First-principles data

Crystal & System & Method & Remark & ΔE$_{B}$(Al 2p3/2) relative to the substrate line [eV] \\
\hline
pristine (0001) facet of α-phase Al$_{2}$O$_{3}$ & surface Al atom (bonded to 3 O, and to O of the adsorbate; 0.5 Å above the adsorbate-free surface's top heavy atom) beside intact adsorbed hexafluoroacetylacetone (enol), coverage 0.73 per nm² & HSE06 ΔSCF on r2SCAN+rVV10 geometries & its lab check passed, but had no case like this; at best metastable, as a reacted form is lower; a bond of the surface opens & 0.39 \\